Q: What does RPBE + defect scattering theory give for chromium on a lattice site in gold [Fm$\bar{3}$m, No. 225] (remark: the functionals differ widely)?
A: The residual resistivity per atomic percent in the dilute limit is 2.13 μΩ cm per at.%.

Q: What does B2GP-PLYP-D3(BJ)//ωB97X-D3(BJ) give for the gas-phase dissociative electron attachment e⁻ + Ir(Me-amd) → Ir⁻ + Me-amd (Me-amd: N,N'-dimethylacetamidinato) (remark: not checked against measurements)?
A: The reaction threshold energy from thermochemistry at 0 K is 1.79 eV.

Task: estimate the harmonic transition-state theory on r2SCAN+rVV10//rev-vdW-DF2 result for CH$_2$CH* -> C$_2$H$_2$* + H* on γ-TiAl(110) with Al termination (remark: the same calculation in rev-vdW-DF2 missed its lab check on barriers; the slab's lower magnetic state isn't used).
Answer: log10 k$_{fwd}$ (s⁻¹) at 200 °C 10.1, log10 k$_{fwd}$ (s⁻¹) at 300 °C 10.6, log10 k$_{fwd}$ (s⁻¹) at 400 °C 11.0 and log10 k$_b$ (s⁻¹ per site, unit coverages) at 300 °C 3.8

Q: What does HSE06 ΔSCF on r2SCAN+rVV10 geometries give for a Hf atom (in Cl2HHfO; bonded to O and 2 Cl, and to 3 O of the surface) of the adsorbed product of the step O-HfCl3* + H2O → O-HfCl2(OH)* + HCl (earlier: HfCl4 binds at O-H and loses Cl as HCl) on hydroxyl-covered monoclinic HfO$_2$($\bar{1}$11) with OH densities of 2.3 nm⁻² (terminal) and 2.3 nm⁻² (bridging) (adsorption density 0.76 nm⁻²) (remark: not checked against measurements; the product may have lower forms; less sure for a transition metal in a compound)?
A: The Hf 4f7/2 core-level shift with respect to Hf bound to 4 Cl atoms in gaseous HfCl$_4$ is -2.40 eV.

Task: estimate the ωB97M-V/C-PCM//B3LYP-D4 result for the formation of Nb(O)(OH)2(NH2) and Nb(O)Cl(OH)2 from HCl and Nb(O)(OH)2(NHNb(O)(OH)2) in an aqueous medium (undissociated molecules at 1 mol/L in pure water, no explicit solvent) (remark: checked against only a few measurements).
Answer: change in Gibbs energy on reaction at 25 °C -72.0 kJ mol⁻¹

Task: estimate the ωB97M-V/SMD//B3LYP-D4 result for the fourth transition state in the aqueous cleavage of the Si-Si bond of SiF-Si at a corner of a ten-atom cage cut from silicon and capped with H, as on a (111) face (a cluster model of silicon) by F⁻ (3 further explicit waters, etchant at 1 mol/L, associative path; at this point: H transfer).
Answer: IAO net charge q(Si) of the central atom 1.19 e and IAO charge on the leaving Si -0.15 e

Q: What does RPBE on r2SCAN geometries give for cobalt diffusing by the vacancy mechanism in niobium mononitride [P$\bar{6}$m2, No. 187] (substitutional on the Nb site, paired with V_Nb) (remark: not checked against measurements; activation energies built on it missed their lab check)?
A: The in-plane migration barrier, (001) plane is 2.61 eV, the upper bound on the barrier to 3D long-range migration, E$_m$ is 3.54 eV and the peak energy of the highest impurity–vacancy exchange step, measured from the most strongly bound impurity–vacancy pair is 1.59 eV.

Task: estimate the r2SCAN+rVV10 result for polar orthorhombic (Pca21) Hf$_{0.5}$Zr$_{0.5}$O$_2$ with Ce on 3.12% of the cation sites (cell and ions relaxed to zero stress, single Zr$_{16}$Hf$_{15}$CeO$_{64}$ SQS cell, single-domain state, 1 along the long axis, 3 along P measured from the fluorite phase) (remark: not checked against measurements).
Answer: 33 component of the piezoelectric strain tensor d -2.6 pm/V, 31 component of the piezoelectric strain tensor d -2.4 pm/V, 32 component of the piezoelectric strain tensor d -2.4 pm/V, 15 component of the piezoelectric strain tensor d -2.5 pm/V, 24 component of the piezoelectric strain tensor d 7.5 pm/V and d33,f (clamped film, along c) -4.15 pm/V

Q: What does ωB97M-V//ωB97X-D3(BJ) give for gaseous GeH2(NMe3) (name: dihydrido(trimethylamine)germanium)?
A: The Ge 4p character of the orbital vacated on vertical ionization is 60 %, the Ge 4s character of the orbital vacated on vertical ionization is 21 %, the H 1s character of the orbital vacated on vertical ionization is 16 % and the √⟨r²⟩ of the orbital emptied upon vertical ionization is 1.7 Å.

Task: estimate the r2SCAN+rVV10 result for the reaction FC6H4NH2 → C6H5FN* + H* (by N-H scission) on bare Ru(0001) surface (lateral cell area: 1.01 nm²).
Answer: net Bader charge of the reacting Ru atom at the TS 0.11 e, net Bader charge of the reacting N atom at the TS -1.11 e and net Bader charge of the reacting H atom at the TS 0.10 e

Q: What does ωB97X-D3(BJ) give for gaseous Rh(CH2CHCH2)(C2H5)I(CO)?
A: The electric dipole moment is 5.71 D.

Q: What does HSE06 (partly with r2SCAN force constants) + T-matrix give for La on Ga's site in β-Ga2O3 [C2/m] (octahedral Ga site, neutral) (remark: not checked against measurements)?
A: The resonant frequency of phonon–defect scattering is 1.5 THz.